Computed values

PBE gives IrO$_5$W(110) (Amm2) (6.8 Å film) a workfunction of 6.5 eV.
PBE predicts that the (11-20) surface of TaNbC2 (P-6m2) (9.1 Å film) has a workfunction of 3.9 eV.